First-principles data

With RPBE//rev-vdW-DF2, we obtain for the reaction cyclo[C(CCH)CHCHCHCH]* → cyclo[C(C)CHCHCHCH]* + CH* on Mo(110) (remark: not checked against measurements) a reaction energy for separately adsorbed reactants and products of -0.05 eV.

With DFT (r2SCAN), we obtain for a Zn atom (bonded to 4 O; 3.25 Å from the defect) at interstitial H (charge -1; as H on metal; nearest metals Zn at 1.7 Å, Zn at 1.9 Å, Ga at 2.4 Å, Ga at 3.2 Å and Zn at 3.3 Å) in a-Ga-Zn-O (cation ratio Ga:Zn = 1:1) (remark: such values missed their lab check; a learned potential made the glass; usually not the lowest form at this charge) a ⁶⁷Zn quadrupolar coupling constant C_Q of -14.3 MHz and a ηQ of 0.55.